First-principles data

crystal & space group & system & method & remark & result & experiment \\
\hline
In2YNa3S6 & C2/m & - & PBEsol & - & incompressibility 50 GPa & - \\
Si2CGe(11-20) & P3m1 & film thickness 10.3 Å & LDA & - & calculated Eg 0.00 eV & - \\
Ga2InSe3 & Cm & 2D sheet, number of layers: 1 & HSE06@PBE & - & calculated Eg 2.45 eV & - \\
B1 BaO & - & - & HSE06@PBE & - & calculated widest DOS gap near the Fermi level EF 3.496 eV; calculated electronic gap between occupied and empty levels 3.496 eV & band gap 3.98 eV (NaCl structure, 2 K, direct, at X) \\
Sn(0001) & P6_3/mmc & hydrogen-terminated film, 3.8 Å thick & PBEsol & - & distance between the slab's top and bottom atomic planes, not counting H 0.836 angstrom; d_min (non-H atoms only) 2.794 angstrom & - \\
GeTe3S & Cm & 2D sheet, 2 ML & LDA & doubtful & work function φ 5.22 eV & - \\
SnPt2S6 & - & Br substituting for S (next to 1 Pt and 2 Sn) in a sheet, 1 in 18 & r2SCAN & - & ionization energy 5.50 eV & - \\
LiBiO3 & R-3c & (11-20) surface, 10.9 Å film & PBE & - & average nearest-neighbor distance 1.971 angstrom; distance between the top and bottom atomic planes of the slab 10.35 angstrom; smallest interatomic separation 1.876 angstrom & - \\
perovskite SnCdO3(0 0 1) & - & film thickness 11.1 Å & PBE & - & E_vac − E_CBM 5.99 eV & - \\
SnTe2 & I4_1/amd & neutral Cu interstitial, 24-atom host supercell, Sn-rich regime & PBEsol & - & defect formation energy -0.18 eV & - \\
CoRuSi4(1 1 0) & C2/m & film thickness 10.7 Å & PBE & - & calculated Eg 0.00 eV & - \\
TlYBr4(0 1 0) & Cmmm & film thickness 5.2 Å & PET-MAD-S 1.6 (machine-learned potential) & - & surface energy σ 0.05 J m⁻² & - \\